Calculated properties

Compound & Space group & System & Method & Remark & Result \\
\hline
PdTaNbS$_6$ & - & atomically thin sheet & GGA-PBEsol & - & density of states within about 0.2 eV of the Fermi level 0.159 states/eV per atom \\
ZrTiWSi$_6$ & P2, no. 3 & biaxial ε$_∥$ = +1.5%, (001) plane & r2SCAN meta-GGA & - & density of states within about 0.2 eV of the Fermi level 0.249 states/eV per atom; energy relative to the unstrained cell 8.475 meV/atom; mean in-plane stress, positive in tension 6.026 GPa \\
ordered Sn$_{0.375}$Si$_{0.125}$Ge$_{0.5}$ & Amm2, no. 38 & +0.8% uniaxial strain parallel to [001] & GGA-PBEsol & - & density of states within about 0.2 eV of the Fermi level 0.092 states/eV per atom \\
Sn$_2$Ga$_2$Te$_5$ & P-3m1, no. 164 & - & r²SCAN+rVV10 & doubtful & density of states within about 0.2 eV of the Fermi level 0.407 states/eV per atom \\